First-principles data

r²SCAN run on LiNbO3-type ZnSnO3 [R3c, no. 161], neutral vacant O site, oxygen-rich environment finished: unrelaxed formation energy E_f = 4.65 eV, change in net magnetic moment = 0.0 Bohr magnetons
r²SCAN run on (101)-oriented BaIn4 surface [I4/mmm, no. 139], terminated by a half layer of Ba, with In beneath finished: direction-averaged surface stress (tensile positive) = 0.7 N/m